transition-state theory on HSE06-D3(BJ)//r²SCAN+rVV10 run on amorphous Si3N4 surface with 4.3 NH2 nm⁻² and 4.3 NH nm⁻², reaction N-H* + Ru(C6H6)(chd) → N-Ru(C6H6)(chd·H)* (Ru(C6H6)(chd) = (benzene)(1,3-cyclohexadiene)ruthenium) at a full inhibitor layer of acetic acid (bound by AcOH + NH2* → C2H3O2* + NH3; 4.3 per nm²), less one molecule per cell,, surface cell area 1.16 nm², p = 10 Pa (remark: not checked against measurements; a spectator ligand has slipped on or left its metal; its edge-sharing tetrahedra may be unusually reactive; one patch of a glass that a learned potential made; the slab has a lower form; with estimated vibrations) finished: Arrhenius activation energy of the reaction from the adsorbed state at 250 °C = 2.15 eV, log k (base 10, k in s⁻¹) for the surface reaction from the adsorbed state at 250 °C = -7.4, log10 of the rate constant of the reverse reaction in s⁻¹ at 250 °C = 6.1, base-10 logarithm of the per-site forward rate in s⁻¹ at 250 °C, assuming no reverse reaction = -14.1
transition-state theory on ωB97M-V//r²SCAN+rVV10 run on amorphous Al2O3 surface bearing 7.2 OH groups per nm², reaction O-H* + Hf(NO3)4 → O-Hf(NO3)3* + HNO3, surface cell area 1.11 nm², p = 10 Pa (remark: r2SCAN+rVV10 missed its lab check on sticking probabilities; includes a surface proton's move; one patch of a glass that a learned potential made; other bonds change too; the slab has a lower form) finished: Arrhenius activation energy of the reaction from the adsorbed state at 250 °C = 1.09 eV, log k (base 10, k in s⁻¹) for the surface reaction from the adsorbed state at 250 °C = 2.5
transition-state theory on HSE06-D3(BJ)//r²SCAN+rVV10 run on amorphous SiO2 surface bearing 4.1 OH groups per nm², reaction [CHO2]* + HfCl4 → Cl* + [CHO2]HfCl3 at a full inhibitor layer of HCOOH (bound by HCOOH + OH* → CHO2* + H2O; 4.1 per nm²), surface cell area 1.45 nm², p = 10 Pa (remark: not checked against measurements; from a constrained structure, not a true saddle; one patch of a glass that a learned potential made; the slab has a lower form; with estimated vibrations) finished: Arrhenius activation energy of the reaction from the adsorbed state at 250 °C = 1.43 eV, log k (base 10, k in s⁻¹) for the surface reaction from the adsorbed state at 250 °C = -0.7, log10 of the rate constant of the reverse reaction in s⁻¹ at 250 °C = 3.2, lg of the reactive collision probability at the surface at 250 °C = -6.2
transition-state theory on r²SCAN+rVV10 run on clean Ru(0001), reaction HfCp(NMe2)3 → C11H22HfN3* + H* (by C-H scission; HfCp(NMe2)3 = (cyclopentadienyl)tris(dimethylamido)hafnium) at a full inhibitor layer of methanethiol (bound by MeSH → CH3S* + ½ H2; 6.3 per nm²), surface cell area 1.57 nm², p = 10 Pa (remark: not checked against measurements; an unconfirmed saddle; the inhibitors move aside, over an unknown barrier; with estimated vibrations) finished: Arrhenius activation energy of the reaction from the adsorbed state at 250 °C = 1.48 eV, log10 of the forward prefactor in s⁻¹ at 250 °C, with the adsorbed state as the initial state = 8.4, log k (base 10, k in s⁻¹) for the surface reaction from the adsorbed state at 250 °C = -5.9, lg of the reactive collision probability at the surface at 250 °C = -19.4
transition-state theory on rev-vdW-DF2//r²SCAN+rVV10 run on clean W(110), reaction Mo(PhEt)2 → C16H19Mo* + H* (by C-H scission; Mo(PhEt)2 = bis(ethylbenzene)molybdenum) at a full inhibitor layer of 3-hexyne (bound by hexyne → C6H9* + ½ H2; 3.4 per nm²), less one molecule per cell,, surface cell area 1.48 nm², p = 10 Pa (remark: not checked against measurements; with estimated vibrations) finished: Arrhenius activation energy of the reaction from the adsorbed state at 250 °C = 0.51 eV, log k (base 10, k in s⁻¹) for the surface reaction from the adsorbed state at 250 °C = 6.7, log10 of the rate constant of the reverse reaction in s⁻¹ at 250 °C = 3.9
transition-state theory on r²SCAN+rVV10 run on amorphous HfO2 with 6.7 OH per nm², reaction O-H* + HfI4 → O-HfI3* + HI at a full inhibitor layer of acetylacetone (enol) (bound by Hacac + OH* → C5H7O2* + H2O; 3.3 per nm²), 1.19 nm² cell, gas at 10 Pa (remark: not checked against measurements; a surface atom is drawn up, over an unknown barrier; an unconfirmed saddle; one patch of a glass that a learned potential made; with estimated vibrations) finished: Arrhenius activation energy of the reaction from the adsorbed state at 250 °C = 1.10 eV, log10 of the forward prefactor in s⁻¹ at 250 °C, with the adsorbed state as the initial state = 12.5, log k (base 10, k in s⁻¹) for the surface reaction from the adsorbed state at 250 °C = 1.9, log10 of the rate constant of the reverse reaction in s⁻¹ at 250 °C = 7.4, lg of the reactive collision probability at the surface at 250 °C = -11.6